DFT results

We ran r2SCAN meta-GGA on a-Ga-Sn-O with an Ga:Sn atomic ratio of 1:1 (remark: a learned potential made the glass; not checked against measurements; sensitive to soft modes) and found that its ionic part of the static dielectric constant is 8.6.

When the H_i–Ca_Ga pair in wurtzite GaN [No. 186] (charge +1, spin 1/2, about C1 symmetry, nucleus: Ga with 4 N at 1.91 to 1.98 Å, 1.98 Å from the atom with the most spin) is calculated with HSE06 hybrid DFT, the e²qQ/h for ⁶⁹Ga is 24.9 MHz, the η_Q is 0.51, the spin-up minus spin-down electron count in the atom's Voronoi cell is -0.005 electrons, the spin-up minus spin-down s occupation in the atom's PAW sphere is -0.005 electrons, the local p-channel spin population (PAW-sphere projection) is -0.010 electrons and the integrated d spin density inside the atomic PAW sphere is 0.009 electrons.

When the Ta_Hf–N_O pair in monoclinic HfO2 [No. 14] (charge +1, spin 1/2, on the O site with 3 Hf at a mean 2.08 Å, about C1 symmetry, nucleus: O with 1 Ta at 1.94 Å and 2 Hf at 2.14 to 2.22 Å, 2.66 Å from the atom with the most spin) is calculated with r2SCAN on HSE06 geometries (remark: this charge is never the stable one), the quadrupolar coupling constant χ of oxygen-17 is -1.39 MHz and the spin-up minus spin-down electron count in the atom's Voronoi cell is 0.064 electrons.

We ran ωB97M-V//ωB97X-D3(BJ) on the gas-phase dissociative ionization e⁻ + SbH2(NiPr2) → SbH2 + NiPr2⁺ (rearranged) + 2 e⁻ (remark: not checked against measurements) and found that its thermochemical threshold at 0 K is 6.55 eV.

We ran ωB97X-D3(BJ) on the gas-phase abstraction Cu(P(CH3)3)Cp + O → Cu(P(CH2)(CH3)2)Cp + OH and found that its Cu Hirshfeld charge (first product) is 0.28 e, its length of the newly formed O–H bond in the second product is 0.98 Å, its Mayer bond order of the new O-H bond in the second product is 0.99 and its net charge on O in the second product from Hirshfeld population analysis is -0.17 e.

We ran r2SCAN ΔSCF on an O atom (neighbours Zn at 2.05 Å (which has 4 O), Zn at 2.07 Å (4 O), Zn at 2.07 Å (5 O), In at 2.16 Å (5 O)) in amorphous indium zinc oxide with an atomic In:Zn ratio of 1:2 (non-defective cell, melt-quench realization 6) (remark: not checked against measurements; a learned potential made the glass) and found that its ΔE_B(O 1s) with respect to the pristine-film O average is -0.26 eV.

We ran GGA-PBEsol on a single Sn adatom at a B step (with a triangular microfacet) of Ti(0001) (remark: the same calculation in r2SCAN+rVV10 missed its lab check on metal adatoms; the adatom is metastable, as it's lower once it enters or rearranges the surface) and found that its adsorption energy at the step foot, relative to the free atom (negative = bound) is -5.197 eV.

We ran r2SCAN on HSE06 geometries on the N_O–Mg_In pair in bixbyite In2O3 (charge +2, spin 1, on the In site with 6 O at a mean 2.19 Å, about C1 symmetry, nucleus: In with 5 O at 2.09 to 2.19 Å and 1 N at 2.55 Å, 2.55 Å from the atom with the most spin) and found that its indium-115 quadrupole coupling constant eQV_zz/h is 267 MHz and its spin-up minus spin-down electron count in the atom's Voronoi cell is 0.015 electrons.